Simulation summary

r²SCAN gives La7Rh3 in P63mc a high-frequency edge of the phonon DOS of 136 cm⁻¹, an average phonon wavenumber of 75 cm⁻¹, a T$_D$ derived from the average phonon frequency of 144 K, a largest gap in the phonon spectrum of 0 cm⁻¹, a zero-point vibrational energy of 14.0 meV atom⁻¹ and a constant-volume specific heat (Cv, 298 K) of 0.192 J/g·K. r²SCAN+rVV10 predicts that Cs$_2$Nb$_3$O$_5$Cl$_7$ in C2/c, No. 15 has a high-frequency edge of the phonon DOS of 947 cm⁻¹, an average phonon wavenumber of 241 cm⁻¹, a T$_D$ derived from the average phonon frequency of 463 K, a largest gap in the phonon spectrum of 77 cm⁻¹, a zero-point vibrational energy of 44.9 meV atom⁻¹ and a constant-volume specific heat (Cv, 298 K) of 0.420 J/g·K. r²SCAN+rVV10 gives In$_2$Se$_3$ in Imm2, No. 44 a high-frequency edge of the phonon DOS of 255 cm⁻¹, a highest LO phonon frequency at Γ of 255 cm⁻¹, an average phonon wavenumber of 133 cm⁻¹, a T$_D$ derived from the average phonon frequency of 255 K, a largest gap in the phonon spectrum of 41 cm⁻¹ and a zero-point vibrational energy of 24.7 meV atom⁻¹. r²SCAN predicts that Na5AgGe2S7 in C2/c has a high-frequency edge of the phonon DOS of 434 cm⁻¹, a highest LO phonon frequency at Γ of 434 cm⁻¹, an average phonon wavenumber of 182 cm⁻¹, a T$_D$ derived from the average phonon frequency of 349 K, a largest gap in the phonon spectrum of 69 cm⁻¹ and a zero-point vibrational energy of 33.8 meV atom⁻¹. r²SCAN predicts that cubic SrGeO$_3$ has a high-frequency edge of the phonon DOS of 814 cm⁻¹, a highest LO phonon frequency at Γ of 746 cm⁻¹, an average phonon wavenumber of 332 cm⁻¹, a T$_D$ derived from the average phonon frequency of 637 K, a largest gap in the phonon spectrum of 98 cm⁻¹ and a zero-point vibrational energy of 61.7 meV atom⁻¹. r²SCAN predicts that LaAuIn in P$\bar{6}$2m, No. 189 has a high-frequency edge of the phonon DOS of 152 cm⁻¹, an average phonon wavenumber of 91 cm⁻¹, a T$_D$ derived from the average phonon frequency of 175 K, a largest gap in the phonon spectrum of 0 cm⁻¹, a zero-point vibrational energy of 17.0 meV atom⁻¹ and a constant-volume specific heat (Cv, 298 K) of 0.163 J/g·K. r²SCAN predicts that BiFeOTe$_2$ in P1, No. 1 (remark: has imaginary modes; may be too low, without LO-TO splitting) has a high-frequency edge of the phonon DOS of 495 cm⁻¹. r²SCAN predicts that BaSi$_6$ON$_8$ in Imm2, No. 44 has a high-frequency edge of the phonon DOS of 1238 cm⁻¹, a highest LO phonon frequency at Γ of 1238 cm⁻¹, an average phonon wavenumber of 570 cm⁻¹, a T$_D$ derived from the average phonon frequency of 1094 K, a largest gap in the phonon spectrum of 43 cm⁻¹ and a zero-point vibrational energy of 106.0 meV atom⁻¹. r²SCAN gives Sc$_2$O$_2$S in P$\bar{3}$m1, No. 164 a high-frequency edge of the phonon DOS of 627 cm⁻¹, a highest LO phonon frequency at Γ of 627 cm⁻¹, an average phonon wavenumber of 330 cm⁻¹, a T$_D$ derived from the average phonon frequency of 633 K, a largest gap in the phonon spectrum of 0 cm⁻¹ and a zero-point vibrational energy of 61.3 meV atom⁻¹. r²SCAN predicts that BaAg$_2$SiS$_4$ in I222, No. 23 has a high-frequency edge of the phonon DOS of 536 cm⁻¹, a highest LO phonon frequency at Γ of 536 cm⁻¹, an average phonon wavenumber of 195 cm⁻¹, a T$_D$ derived from the average phonon frequency of 373 K, a largest gap in the phonon spectrum of 95 cm⁻¹ and a zero-point vibrational energy of 36.2 meV atom⁻¹. r²SCAN+rVV10 predicts that BiInS2 in C2/m (remark: may be too low, without LO-TO splitting) has a high-frequency edge of the phonon DOS of 330 cm⁻¹. r²SCAN+U predicts that BaMnSnF$_6$ in P3, No. 143 has a high-frequency edge of the phonon DOS of 438 cm⁻¹, a highest LO phonon frequency at Γ of 438 cm⁻¹, an average phonon wavenumber of 199 cm⁻¹, a T$_D$ derived from the average phonon frequency of 382 K, a largest gap in the phonon spectrum of 11 cm⁻¹ and a zero-point vibrational energy of 37.1 meV atom⁻¹. r²SCAN predicts that DyGaO$_3$ in Pnma, No. 62 has a high-frequency edge of the phonon DOS of 680 cm⁻¹, an average phonon wavenumber of 340 cm⁻¹, a T$_D$ derived from the average phonon frequency of 651 K, a largest gap in the phonon spectrum of 33 cm⁻¹, a zero-point vibrational energy of 63.2 meV atom⁻¹ and a constant-volume specific heat (Cv, 298 K) of 0.348 J/g·K. r²SCAN gives BaAu$_2$F$_8$ in I$\bar{4}$, No. 82 a high-frequency edge of the phonon DOS of 647 cm⁻¹, a highest LO phonon frequency at Γ of 640 cm⁻¹, an average phonon wavenumber of 253 cm⁻¹, a T$_D$ derived from the average phonon frequency of 485 K, a largest gap in the phonon spectrum of 264 cm⁻¹ and a zero-point vibrational energy of 47.0 meV atom⁻¹. r²SCAN predicts that Hf$_3$O$_3$N$_2$ in Cm, No. 8 has a high-frequency edge of the phonon DOS of 818 cm⁻¹, a highest LO phonon frequency at Γ of 800 cm⁻¹, an average phonon wavenumber of 367 cm⁻¹, a T$_D$ derived from the average phonon frequency of 704 K, a largest gap in the phonon spectrum of 16 cm⁻¹ and a zero-point vibrational energy of 68.2 meV atom⁻¹. r²SCAN gives BaCrS2 in P4/nmm (remark: may be too low, without LO-TO splitting) a high-frequency edge of the phonon DOS of 336 cm⁻¹. r²SCAN+rVV10 gives MnSbSe4 in C2/m a high-frequency edge of the phonon DOS of 279 cm⁻¹, an average phonon wavenumber of 146 cm⁻¹, a T$_D$ derived from the average phonon frequency of 280 K, a largest gap in the phonon spectrum of 0 cm⁻¹, a zero-point vibrational energy of 27.1 meV atom⁻¹ and a constant-volume specific heat (Cv, 298 K) of 0.290 J/g·K. r²SCAN+rVV10 predicts that K$_2$Cd$_2$OSe$_2$ in C2/m, No. 12 has a high-frequency edge of the phonon DOS of 639 cm⁻¹, a highest LO phonon frequency at Γ of 639 cm⁻¹, an average phonon wavenumber of 142 cm⁻¹, a T$_D$ derived from the average phonon frequency of 273 K, a largest gap in the phonon spectrum of 358 cm⁻¹ and a zero-point vibrational energy of 26.5 meV atom⁻¹. r²SCAN+U predicts that MgScMoO$_4$ in Imma, No. 74 has a high-frequency edge of the phonon DOS of 683 cm⁻¹, a highest LO phonon frequency at Γ of 683 cm⁻¹, an average phonon wavenumber of 374 cm⁻¹, a T$_D$ derived from the average phonon frequency of 718 K, a largest gap in the phonon spectrum of 28 cm⁻¹ and a zero-point vibrational energy of 69.6 meV atom⁻¹. r²SCAN+rVV10 gives AlAsSe$_3$ in C2/m, No. 12 a high-frequency edge of the phonon DOS of 407 cm⁻¹, a highest LO phonon frequency at Γ of 406 cm⁻¹, an average phonon wavenumber of 174 cm⁻¹, a T$_D$ derived from the average phonon frequency of 333 K, a largest gap in the phonon spectrum of 8 cm⁻¹ and a zero-point vibrational energy of 32.3 meV atom⁻¹. r²SCAN+U predicts that CaMnFeF$_6$ in P4$_2$nm, No. 102 has a high-frequency edge of the phonon DOS of 509 cm⁻¹, a highest LO phonon frequency at Γ of 509 cm⁻¹, an average phonon wavenumber of 245 cm⁻¹, a T$_D$ derived from the average phonon frequency of 470 K, a largest gap in the phonon spectrum of 0 cm⁻¹ and a zero-point vibrational energy of 45.6 meV atom⁻¹. r²SCAN predicts that Ba3Rh2ZrO9 in P63/mmc (remark: may be too low, without LO-TO splitting) has a high-frequency edge of the phonon DOS of 788 cm⁻¹. r²SCAN predicts that Nb$_4$CoP in P4/mcc, No. 124 has a high-frequency edge of the phonon DOS of 349 cm⁻¹, an average phonon wavenumber of 199 cm⁻¹, a T$_D$ derived from the average phonon frequency of 382 K, a largest gap in the phonon spectrum of 0 cm⁻¹, a zero-point vibrational energy of 37.1 meV atom⁻¹ and a constant-volume specific heat (Cv, 298 K) of 0.298 J/g·K. r²SCAN predicts that ScZn$_{12}$ in I4/mmm, No. 139 has a high-frequency edge of the phonon DOS of 297 cm⁻¹, an average phonon wavenumber of 141 cm⁻¹, a T$_D$ derived from the average phonon frequency of 271 K, a largest gap in the phonon spectrum of 0 cm⁻¹, a zero-point vibrational energy of 26.2 meV atom⁻¹ and a constant-volume specific heat (Cv, 298 K) of 0.374 J/g·K. r²SCAN gives BiAlSbO$_6$ in P$\bar{3}$1c, No. 163 (remark: has imaginary modes; may be too low, without LO-TO splitting) a high-frequency edge of the phonon DOS of 700 cm⁻¹. r²SCAN predicts that Tl$_2$PbCu(NO$_2$)$_6$ in Fmmm, No. 69 has a high-frequency edge of the phonon DOS of 1391 cm⁻¹, an average phonon wavenumber of 433 cm⁻¹, a T$_D$ derived from the average phonon frequency of 831 K, a largest gap in the phonon spectrum of 418 cm⁻¹, a zero-point vibrational energy of 80.5 meV atom⁻¹ and a constant-volume specific heat (Cv, 298 K) of 0.414 J/g·K. r²SCAN predicts that AgMn$_2$InS$_4$ in I$\bar{4}$2m, No. 121 has a high-frequency edge of the phonon DOS of 343 cm⁻¹, a highest LO phonon frequency at Γ of 343 cm⁻¹, an average phonon wavenumber of 188 cm⁻¹, a T$_D$ derived from the average phonon frequency of 360 K, a largest gap in the phonon spectrum of 52 cm⁻¹ and a zero-point vibrational energy of 34.9 meV atom⁻¹. r²SCAN+rVV10 predicts that LaGaSe$_2$ in Cm, No. 8 has a high-frequency edge of the phonon DOS of 245 cm⁻¹, a highest LO phonon frequency at Γ of 241 cm⁻¹, an average phonon wavenumber of 129 cm⁻¹, a T$_D$ derived from the average phonon frequency of 248 K, a largest gap in the phonon spectrum of 25 cm⁻¹ and a zero-point vibrational energy of 24.1 meV atom⁻¹. r²SCAN predicts that Eu1 O6 Sn1 Te1 in #149 (remark: may be too low, without LO-TO splitting) has a high-frequency edge of the phonon DOS of 634 cm⁻¹. r²SCAN gives α-Cs$_2$MoO$_4$ a high-frequency edge of the phonon DOS of 908 cm⁻¹, a highest LO phonon frequency at Γ of 908 cm⁻¹, an average phonon wavenumber of 279 cm⁻¹, a T$_D$ derived from the average phonon frequency of 534 K, a largest gap in the phonon spectrum of 482 cm⁻¹ and a zero-point vibrational energy of 51.8 meV atom⁻¹. r²SCAN gives LaRhIrO$_6$ in P$\bar{3}$1c, No. 163 a high-frequency edge of the phonon DOS of 690 cm⁻¹, an average phonon wavenumber of 349 cm⁻¹, a T$_D$ derived from the average phonon frequency of 670 K, a largest gap in the phonon spectrum of 76 cm⁻¹, a zero-point vibrational energy of 64.9 meV atom⁻¹ and a constant-volume specific heat (Cv, 298 K) of 0.325 J/g·K. r²SCAN gives Ba$_2$MgSeO$_6$ in Fm$\bar{3}$m, No. 225 a high-frequency edge of the phonon DOS of 669 cm⁻¹, an average phonon wavenumber of 326 cm⁻¹, a T$_D$ derived from the average phonon frequency of 626 K, a largest gap in the phonon spectrum of 51 cm⁻¹, a zero-point vibrational energy of 60.7 meV atom⁻¹ and a constant-volume specific heat (Cv, 298 K) of 0.419 J/g·K.